We ran TPSSh on KInTe2 (space group I-4m2, #119) and found that its calculated minimum vertical band gap is 1.507 eV.
We ran r2SCAN on Cu2InGaO4 (space group P2/m) and found that its effective mass of electrons is 0.48 m_e.
When NaScSe2 (space group I-42d, #122) is calculated with HSE06, the calculated band gap is 3.6 eV.
When In3Ga2Al2As7 (space group I-4m2, #119) is calculated with LDA (remark: doubtful: the gap is so narrow that the bands may be inverted), the effective mass of electrons is 0.03 m_e.
When Na3In3SeS5 (space group P31m, #157) (under 0.5 GPa pressure) is calculated with GW (G0W0@HSE06), the calculated band gap is 3.3 eV.
When Ni3C (space group R-3c, #167) (-1.2% biaxial strain parallel to (0001)) is calculated with HSE06, the softest optical mode frequency at q = 0 (negative if unstable) is 140.3 cm^-1.
We ran HSE06 on K2CrO2 (space group P-3m1, #164) and found that its formation enthalpy is -1.1 eV/atom.
When GdCoSi3 (space group Fmm2, #42) is calculated with HISS, the calculated band gap is 0.0 eV.
When RbCsMgBrCl3 (space group I4mm, #107) (+2% biaxial strain parallel to (001)) is calculated with r2SCAN, the total energy per atom referenced to zero strain is 3.418 meV per atom and the average in-plane stress (tensile positive) is 0.827 GPa.
When NbMoNiAl (space group F-43m, #216) is calculated with r2SCAN (remark: without LO-TO splitting), the highest phonon wavenumber at q = 0 (without LO–TO splitting) is 299 cm^-1.
We ran HSE06 on CaRhSi3 (space group I4mm) (on the lattice of CaRhGe3) and found that its calculated band gap is 0.0 eV.
When GaAlP2 (space group P2/m) is calculated with r2SCAN, the formation enthalpy is -0.4 eV/atom.
We ran PBEsol on Mg2ZnCdTe4 (space group Pm, #6) ((001) in-plane biaxial strain of +2.4%, no out-of-plane cell relaxation) (remark: doubtful) and found that its direction-averaged optical dielectric constant is 7.062 and its long-wavelength index of refraction (isotropic average) is 2.658.
When NbOClBr2 (space group C2, #5) is calculated with rVV10, the formation enthalpy is -1.8 eV/atom.
We ran r2SCAN on Sr2Cu3O5 (space group Cmmm, #65) and found that its average volume per atom is 13 A^3/atom.
When YZrPd2 (space group Amm2, #38) is calculated with PBEsol, the average DOS within approximately ±0.2 eV of the Fermi level is 0.693 states/eV per atom, the avg. Fermi velocity vF is 3.485 10⁵ m/s, the modulus of rigidity (Hill average) is 30.31 GPa, the polycrystalline Young's modulus (Hill) is 83.67 GPa, the direction-averaged Drude plasma frequency is 3.724 eV and the direction-averaged ρλ is 14.88 10⁻¹⁶ Ω m².